{"compound": "GaPbF5", "space_group": "P212121", "method": "r2SCAN", "formation energy [eV/atom]": -2.8}
{"compound": "Os6Ru45Mo4Ca", "space_group": "P-6m2", "method": "r2SCAN", "formation energy [eV/atom]": 0.0}
{"compound": "Al2GeSe", "space_group": "Pna21", "method": "HSE06", "formation energy [eV/atom]": -0.4}
{"compound": "GaHoBa2Se5", "space_group": "Cmc21", "method": "HSE06", "formation energy [eV/atom]": -1.9}
{"compound": "IrRuBaAs2", "space_group": "I-4m2", "method": "r2SCAN", "formation energy [eV/atom]": -0.8}
{"compound": "Zn2CuSi4BN8", "space_group": "Pmn21", "method": "HSE06", "formation energy [eV/atom]": -0.8}
{"compound": "PrVO4", "space_group": "I41/amd", "method": "r2SCAN", "formation energy [eV/atom]": -3.3}
{"compound": "SnTeO4F2", "space_group": "P2/c", "method": "r2SCAN+rVV10", "formation energy [eV/atom]": -1.7}
{"compound": "TaCu3Se2S2", "space_group": "F-43m", "method": "r2SCAN", "formation energy [eV/atom]": -0.7}
{"compound": "Li3Pr2B3O9", "space_group": "P21/c", "method": "r2SCAN", "formation energy [eV/atom]": -2.9}
{"compound": "TaZrCuS5", "space_group": "Cmc21", "method": "r2SCAN", "formation energy [eV/atom]": -1.2}
{"compound": "Sb3AsO6", "space_group": "P-1", "method": "HSE06+D3", "formation energy [eV/atom]": -1.3}
{"compound": "SrBa2Na6Te6", "space_group": "P-3m1", "method": "r2SCAN+rVV10", "formation energy [eV/atom]": -1.5}
{"compound": "orthorhombic CuS", "space_group": "Cmcm", "measured": "CuS (P63/mmc): formation enthalpy = -53.1 kJ/mol (298 K)", "method": "r2SCAN", "formation energy [eV/atom]": -0.3}
{"compound": "KZn5V5O21S", "space_group": "P1", "method": "r2SCANh", "formation energy [eV/atom]": -2.1}
{"compound": "Hf2MnN4", "space_group": "P63/mmc", "method": "r2SCAN", "formation energy [eV/atom]": -1.3}